Calculated properties

PET-OMat-S (machine-learned potential) gives intermetallic NiRu<sub>3</sub>Al<sub>4</sub> in Im-3m, no. 229 an aggregate shear-wave velocity V<sub>S</sub> of 3.770 km s⁻¹ and a Debye temperature Θ<sub>D</sub> from the average sound velocity of 528.4 K.
GFN1-xTB (tight binding) gives In3PAs2 in Imm2 an aggregate shear-wave velocity V<sub>S</sub> of 1.809 km s⁻¹ and a Debye temperature Θ<sub>D</sub> from the average sound velocity of 200.9 K.
PET-MAD-S 1.6 (machine-learned potential) predicts that SnGe3F8 in C2 has an aggregate shear-wave velocity V<sub>S</sub> of 1.283 km s⁻¹ and a Debye temperature Θ<sub>D</sub> from the average sound velocity of 167.0 K.
SevenNet-0 (machine-learned potential) predicts that scandium yttrium gallium nitride (Sc<sub>6</sub>YGaN<sub>8</sub>) in P-1, no. 2 has an aggregate shear-wave velocity V<sub>S</sub> of 4.501 km s⁻¹ and a Debye temperature Θ<sub>D</sub> from the average sound velocity of 657.0 K.
SevenNet-l3i5 (machine-learned potential) gives yttrium hafnium zirconium oxide (Y<sub>2</sub>HfZrO<sub>7</sub>) in Imma, no. 74 an aggregate shear-wave velocity V<sub>S</sub> of 3.741 km s⁻¹ and a Debye temperature Θ<sub>D</sub> from the average sound velocity of 522.2 K.
PET-OMAD-S (machine-learned potential) predicts that indium gallium aluminum phosphide (In<sub>4</sub>GaAlP<sub>6</sub>) in Cm, no. 8 has an aggregate shear-wave velocity V<sub>S</sub> of 2.803 km s⁻¹ and a Debye temperature Θ<sub>D</sub> from the average sound velocity of 324.6 K.
PBEsol gives K<sub>2</sub>Mg<sub>2</sub>SbAs in Imma, no. 74 an aggregate shear-wave velocity V<sub>S</sub> of 2.300 km s⁻¹ and a Debye temperature Θ<sub>D</sub> from the average sound velocity of 246.9 K.
SevenNet-l3i5 (machine-learned potential) predicts that Na<sub>4</sub>BaSrCd<sub>2</sub>Sb<sub>4</sub> in Pm, no. 6 has an aggregate shear-wave velocity V<sub>S</sub> of 1.189 km s⁻¹ and a Debye temperature Θ<sub>D</sub> from the average sound velocity of 127.3 K.